DFT results

Calculations on a sheet of BiSb3Te3Se3 with DFT (LDA) (remark: doubtful: it includes the strain energy of another functional's geometry) yield an E_mix (reference: BiSb₃Te₆ and BiSb₃Se₆ sheets of the same type) of 11.34 meV/atom.
Calculations on a free-standing 2D crystal of BiSb₃Te₂Se₄ with PBEsol+D3(BJ) (remark: doubtful: it includes the strain energy of another functional's geometry) yield an E_mix (reference: BiSb₃Te₆ and BiSb₃Se₆ sheets of the same type) of 18.47 meV/atom.